First-principles data

| crystal | symmetry | system | functional | remark | result |
|---|---|---|---|---|---|
| Ta2CN | P-6m2 | neutral N vacancy, 36-atom cell | r²SCAN | - | density of states within about 0.4 eV of the Fermi level 0.480 states/eV per atom |
| Y5AgCu2 | I4/mcm | V_{Y}^{0} (14-fold site), 32-site supercell | r2SCAN+SOC | - | density of states within about 0.4 eV of the Fermi level 1.094 states/eV per atom |
| Ba2Mg4In3Ga | C222 | - | DFT-LDA | - | density of states within about 0.4 eV of the Fermi level 0.633 states/eV per atom |
| BaAuP | P63/mmc | Sn substituting for P, 25% Sn | r²SCAN | - | density of states within about 0.4 eV of the Fermi level 0.239 states/eV per atom |
| Zr2AgAuZn4 | Amm2 | - | r²SCAN | - | density of states within about 0.4 eV of the Fermi level 0.456 states/eV per atom; energy of mixing from ZrAuZn2 and ZrAgZn2 in the Cmcm structure 2.599 meV/atom |
| URuB4 | Cmmm | V_{U}^{0}, 24-site supercell | GGA-PBEsol | - | density of states within about 0.4 eV of the Fermi level 0.711 states/eV per atom; spin polarisation near the Fermi level 24.56 %; net spin moment of the cell 2.172 μB; largest spin moment on one atom 0.820 μB |
| NbNi3 | P6_3/mmc | - | HSEsol | - | density of states within about 0.4 eV of the Fermi level 0.329 states/eV per atom; shear modulus (Hill average) 108.9 GPa; Young's modulus (Hill average) 285.4 GPa; elastic constant C11 441.1 GPa; elastic constant C12 170.8 GPa; elastic constant C13 151.6 GPa |
| TiNi2 | P6_3/mmc | - | GGA-PBEsol | - | density of states within about 0.4 eV of the Fermi level 1.355 states/eV per atom; shear modulus (Hill average) 72.38 GPa; Young's modulus (Hill average) 194.1 GPa; elastic constant C11 337.4 GPa; elastic constant C12 144.9 GPa; elastic constant C13 128.0 GPa |
| Sc5SiTe5 | P-1 | Se_{Te} (site 3 of 3), 1 in every 15 substituted | GGA-PBEsol | - | density of states within about 0.4 eV of the Fermi level 0.294 states/eV per atom |
| VRh3 | Pm-3m | W substituting for V, 1 in 8 | DFT-LDA | - | density of states within about 0.4 eV of the Fermi level 0.763 states/eV per atom |
| YCr2O6 | P-31m | Ni_{Cr}, 1 in every 6 substituted | GGA-PBEsol | - | density of states within about 0.4 eV of the Fermi level 0.450 states/eV per atom; spin polarisation near the Fermi level 92.28 %; net spin moment of the cell 7 μB; largest spin moment on one atom 1.346 μB |
| MnAuCuAl | F-43m | - | GGA-PBEsol | doubtful | density of states within about 0.4 eV of the Fermi level 0.343 states/eV per atom; spin polarisation near the Fermi level -19.16 % |